The Ca–Ca complex (Ca_Ga–Ca_Ga) in wurtzite gallium mononitride [P6_3mc] (charge -1, spin 1/2, about Cs symmetry, nucleus: Ga with 4 N at 1.94 to 1.96 Å, 3.36 Å from the atom with the most spin) was studied in DD-PBE0 on HSE06 geometries (remark: the isotropic part lacks core polarization), where its ⁶⁹Ga isotropic hyperfine coupling equals -9.70 MHz and its ⁶⁹Ga anisotropic hyperfine parameter b (A∥ = a + 2b) equals 0.46 MHz.

As on Ga's site in β-Ga2O3 [C2/m] (charge +1, spin 1/2, on the Ga site with 4 O at a mean 1.84 Å, about Cs symmetry, nucleus: Ga with 6 O at 1.91 to 2.10 Å, 3.52 Å from the atom with the most spin, mean of 2 alike) was studied in HSE06 (remark: this charge is never the stable one; the isotropic part lacks core polarization), where its ⁶⁹Ga isotropic hyperfine coupling equals 25.5 MHz and its ⁶⁹Ga anisotropic hyperfine parameter b (A∥ = a + 2b) equals 2.44 MHz.